Computed values

compound & space group & system & theory & mean electron mass [m_e] \\
\hline
InNaTe₂ & I4/mcm, No. 140 & at p = 0.5 GPa & GLLB-SC & 0.26 \\